First-principles data

wurtzite aluminium nitride (P63mc), vacancy-hafnium pair (Vac_N–Hf_Al), charge -2, atom: Al with 3 N at 1.97 to 1.98 Å, 1.8 Å from the defect; PBEsol ΔSCF on r2SCAN geometries (remark: such values missed their lab check, which had only other elements); core-level Al 2p binding-energy shift (relative to the perfect crystal) -1.94 eV
amorphous Al2O3 on amorphous InGaZn4O7, Al atom (bonded to 5 O at 1.76 to 1.90 Å; 4.6 Å from the defect's centre; 3.3 Å into the amorphous Al2O3 from the other interface) at an O vacancy with added H (charge +3; 3.7 Å into the amorphous Al2O3 from the interface) in a stack; PBEsol ΔSCF on HSE06 geometries (remark: atoms' shifts narrowly missed their lab check; one small model of the interface; includes a wider rearrangement of the stack; atoms move off their sites; the passivant doesn't stay bonded at the defect; a lower structure may be missing; the frozen core made Al's shifts 12% off in test molecules); core-level Al 2p binding-energy shift (relative to the mean line inside the amorphous Al2O3 without the defect) 0.91 eV; initial-state part of the Al 2p shift (relative to the mean line inside the amorphous Al2O3 without the defect) 0.92 eV; final-state (screening) part of the Al 2p shift (relative to the mean line inside the amorphous Al2O3 without the defect) -0.01 eV
Al2O3 on cation-terminated In0.5Ga0.5As(001), Al atom (bonded to 4 O at 1.71 to 1.81 Å; 1.9 Å from the defect's centre; 1.9 Å into the amorphous Al2O3 from the interface) at an O vacancy (charge +2; at the interface) in a stack; r2SCAN ΔSCF on HSE06 geometries (remark: atoms' shifts narrowly missed their lab check; one small model of the interface; the alloy is an ordered stand-in; the frozen core made Al's shifts 12% off in test molecules); core-level Al 2p binding-energy shift (relative to the same atom without the defect) 1.05 eV
corundum (aluminum(III) oxide), vacancy-yttrium pair (Vac_O–Y_Al), charge 0, atom: Al with 5 O at 1.84 to 2.01 Å, 1.9 Å from the defect; PBEsol ΔSCF on r2SCAN geometries (remark: such values missed their lab check, which had only other elements); core-level Al 2p binding-energy shift (relative to the perfect crystal) -0.78 eV
HfZrO4 (Pc), Al on Hf's site next to Y on Hf's site, polar orthorhombic phase, Hf and Zr in alternate (001) planes, charge -2, atom: Al with 6 O at 1.90 to 2.05 Å, part of the defect; HSE06 ΔSCF on r2SCAN geometries (remark: such values missed their lab check, which had only other elements); core-level Al 2p binding-energy shift (relative to Al on Hf's site at charge -1) -0.26 eV
a-Al2O3 on a-InGa3Zn2O8, Al atom (bonded to 4 O at 1.76 to 2.02 Å and 1 S at 2.26 Å; bonded to the added S; 0.1 Å into the amorphous InGa3Zn2O8 from the interface) at an O vacancy with added S (charge 0; 0.6 Å into the amorphous Al2O3 from the interface) in a stack; PBEsol ΔSCF on HSE06 geometries (remark: atoms' shifts narrowly missed their lab check; one small model of the interface; includes a wider rearrangement of the stack; the frozen core made Al's shifts 12% off in test molecules); core-level Al 2p binding-energy shift (relative to the same atom without the defect) -0.07 eV; initial-state part of the Al 2p shift (relative to the same atom without the defect) 0.16 eV; final-state (screening) part of the Al 2p shift (relative to the same atom without the defect) -0.23 eV
zinc-blende AlAs (F-43m), vacancy of As next to interstitial H, charge +2, atom: Al with 3 As at 2.39 to 2.40 Å, 2.9 Å from the defect; PBEsol ΔSCF on r2SCAN geometries (remark: such values missed their lab check, which had only other elements; one k-point can split like atoms by about 0.3 eV); core-level Al 2p binding-energy shift (relative to the perfect crystal) 1.13 eV
carbon (C) (Fd-3m), nitrogen-aluminum pair (N_C–Al_C), charge -2, atom: Al with 1 N at 1.68 Å and 3 C at 1.78 to 1.87 Å, part of the defect; HSE06 ΔSCF on r2SCAN geometries (remark: such values missed their lab check, which had only other elements; one k-point can split like atoms by about 0.3 eV); core-level Al 2p binding-energy shift (relative to Al on C's site at charge -1) -0.47 eV
a-Al2O3 on a-In3GaZn2O8, Al atom (bonded to 3 O at 1.76 to 1.86 Å and 1 Al at 2.77 Å; 1.5 Å from the defect's centre; 2.0 Å into the amorphous Al2O3 from the interface) at an O vacancy (charge 0; 2.1 Å into the amorphous Al2O3 from the interface) in a stack; HSE06 ΔSCF (remark: atoms' shifts narrowly missed their lab check; one small model of the interface; the frozen core made Al's shifts 12% off in test molecules); core-level Al 2p binding-energy shift (relative to the same atom without the defect) -0.30 eV
a-Al2O3 on a-InGaZnO4, Al atom (bonded to 3 O at 1.73 to 1.74 Å and 1 Cl at 2.18 Å; bonded to the added Cl; 3.9 Å into the amorphous Al2O3 from the interface) at an O vacancy with added Cl (charge +1; 2.1 Å into the amorphous Al2O3 from the interface) in a stack; PBEsol ΔSCF on HSE06 geometries (remark: atoms' shifts narrowly missed their lab check; one small model of the interface; includes a wider rearrangement of the stack; the frozen core made Al's shifts 12% off in test molecules); core-level Al 2p binding-energy shift (relative to the mean line inside the amorphous Al2O3 without the defect) 0.30 eV; initial-state part of the Al 2p shift (relative to the mean line inside the amorphous Al2O3 without the defect) 0.35 eV; final-state (screening) part of the Al 2p shift (relative to the mean line inside the amorphous Al2O3 without the defect) -0.05 eV
rhombohedral lanthanum aluminium oxide, vanadium substitutional on aluminum, charge +2, atom: Al with 6 O at 1.87 to 1.98 Å, 3.8 Å from the defect; HSE06 ΔSCF on r2SCAN geometries (remark: such values missed their lab check, which had only other elements); core-level Al 2p binding-energy shift (relative to the perfect crystal) 0.29 eV
a-Al2O3 between two TiN(001) contacts, Al atom (bonded to 1 N at 1.81 Å and 3 O at 1.81 to 1.84 Å; bonded to the added N; 3.6 Å into the amorphous Al2O3 from the electrode's outer plane) at N on O's site (2.1 Å into the amorphous Al2O3 from the electrode's outer plane) in a stack; LAK ΔSCF on r2SCAN geometries (remark: atoms' shifts narrowly missed their lab check; one small model of the interface; the stack has a lower, rebuilt form; the shift's zero is unsure by a few tenths of an eV; the frozen core made Al's shifts 12% off in test molecules); core-level Al 2p binding-energy shift (relative to the mean line 3 to 5.5 Å from the metal in the amorphous Al2O3 without the defect) -0.70 eV
cubic Sc2O3 (Ia-3), Al on Sc's site next to interstitial H, charge +1, on the Sc site with 6 O at 2.12 Å, atom: Al with 6 O at 1.88 to 2.06 Å, part of the defect; HSE06 ΔSCF on r2SCAN geometries (remark: such values missed their lab check, which had only other elements); core-level Al 2p binding-energy shift (relative to Al on Sc's site at charge 0) 0.34 eV
a-HfO2 on a-Al2O3, Al atom (bonded to 3 O at 1.78 to 1.80 Å and 1 Al at 2.70 Å; 1.5 Å from the defect's centre; 5.6 Å into the amorphous Al2O3 from the interface) at an O vacancy (charge 0; 4.2 Å into the amorphous Al2O3 from the interface) in a stack; HSE06 ΔSCF (remark: atoms' shifts narrowly missed their lab check; one small model of the interface; the frozen core made Al's shifts 12% off in test molecules); core-level Al 2p binding-energy shift (relative to the same atom without the defect) -0.82 eV
Si3N4 on the polar planes of Al0.25Ga0.75N, Al atom (bonded to 3 N at 1.87 to 1.88 Å and 1 Se at 2.38 Å; bonded to the added Se; 1.0 Å into the Al0.25Ga0.75N from the interface at the metal face (0001) of Al0.25Ga0.75N) at an N dangling bond (backed by two Si and one Al) with Se in place of the N (charge +1; spin moment 1 μB; 1.4 Å into the amorphous Si3N4 from the interface at the metal face (0001) of Al0.25Ga0.75N) in a stack; HSE06 ΔSCF (remark: atoms' shifts narrowly missed their lab check; one small model of the interface; the mean of any spin-split line; its carriers may lie in a trap of the stack's own; the frozen core made Al's shifts 12% off in test molecules); core-level Al 2p binding-energy shift (relative to the mean line inside the Al0.25Ga0.75N without the defect) 0.40 eV
A-lanthanum sesquioxide, silicon-aluminum pair (Si_La–Al_La), charge -1, atom: Al with 4 O at 1.76 to 1.81 Å, part of the defect; r2SCAN ΔSCF (remark: such values missed their lab check, which had only other elements); core-level Al 2p binding-energy shift (relative to Al on La's site at charge 0) -0.29 eV; initial-state part of the Al 2p shift (relative to Al on La's site at charge 0) -0.28 eV; final-state (screening) part of the Al 2p shift (relative to Al on La's site at charge 0) -0.01 eV